Computed values

| Compound | Space group | Case | Functional | Remark | Result |
|---|---|---|---|---|---|
| ordered In₀.₂Al₀.₈P₀.₆Sb₀.₄ | R3m, rhombohedral | tin replacing indium, 1-in-4 replacement | optB88-vdW | doubtful: it includes the strain energy of another functional's geometry | ΔE_sub 1.1 eV |
| ordered Hf₀.₂₅Zr₀.₇₅P | P3m1, trigonal | neutral phosphorus vacancy (site 2 of 4), periodic cell with 32 atoms | hybrid DFT (HSE06) | - | DOS near EF (about ±0.4 eV) 0.296 states/eV per atom |
| Fe₂CoNi₃ | Cmmm, orthorhombic | (100)-oriented surface, d_slab = 3.5 Å | DFT (r2SCAN) | - | work function 4.6 eV |
| ordered Mg₀.₄Cd₀.₂Zn₀.₄Te | I-4m2, tetragonal | - | TASK | - | computed largest eigenvalue gap in the neighborhood of the Fermi level 2.739 eV; computed electronic gap between occupied and empty levels 2.739 eV |
| ZrCoPt₂ | I4/mmm, tetragonal | (100)-oriented surface, d_slab = 3.9 Å | hybrid DFT (HSE06) | doubtful: it includes the strain energy of another functional's geometry | surface energy γ 2.2 J/m2 |
| wolframite-type InVO4 | P2/c | Br substituting for O (2-fold site), 1 in 16 | WC | - | computed electronic gap between occupied and empty levels 0.140 eV |
| Y₂Sc₄InN₇ | C2/m, monoclinic | - | DFT (r2SCAN) | - | cell parameter a 14.31 angstrom; b lattice parameter 3.291 angstrom; lattice parameter c 8.015 angstrom |
| Sr2PdNi3Ge4 | C222 | As substituting for Ge (site 1 of 3), 1 in 12 | v2-sregTM | - | DOS near EF (about ±0.4 eV) 0.571 states/eV per atom |
| CdIn₄As₄Se | R3m, rhombohedral | (11-20)-oriented surface, d_slab = 8.6 Å | r2SCAN+rVV10 | - | ionization potential (IP) 5.3 eV |
| NbFeIr₂ | P4/mmm, tetragonal | - | OFR2 | - | DOS near EF (about ±0.4 eV) 0.710 states/eV per atom; spin polarization near the Fermi level -16.32 %; highest spin moment of any atom 1.687 μ_B |
| LaRhAl11 | P-1 | neutral La-on-Al antisite (next to 12 Al, 1 La and 1 Rh), 26-atom cell, from the pure elements | DFT (PBEsol) | - | E_form 0.4 eV |
| VHfNbC₃ | P3m1, trigonal | (11-20)-oriented surface, d_slab = 4.7 Å | DFT (PBEsol) | - | work function 3.9 eV |
| ScMnAsO | P4/nmm, tetragonal | - | DFT (r2SCAN) | - | cell parameter a 3.808 angstrom; lattice parameter c 8.497 angstrom |
| GdFeC₂ | Amm2, orthorhombic | (010)-oriented surface, d_slab = 13.5 Å | DFT (PBEsol) | doubtful | surface energy γ 2.5 J/m2 |
| LuSBr | Pmmn, orthorhombic | neutral interstitial hydrogen atom, 24-atom supercell, elemental reference states | DFT (PBEsol) | doubtful: it includes the strain energy of another functional's geometry | E_form 1.9 eV |
| CdHg4STe4 | Imm2 | - | DFT (r2SCAN) | - | V/N 33 A^3/atom |